First-principles data

crystal; system; theory; remark; C_Q(¹⁷O) [MHz]
amorphous In-Zn oxide (In:Zn = 5:1); "O atom (bonded to 4 In; 1.95 Å from the defect) at interstitial H (charge +1; as a hydroxyl; nearest metals In at 2.6 Å, In at 2.8 Å, In at 2.9 Å, In at 2.9 Å and In at 3.1 Å)"; HSE06 on r²SCAN geometries; "such values missed their lab check; a learned potential made the glass"; 1.91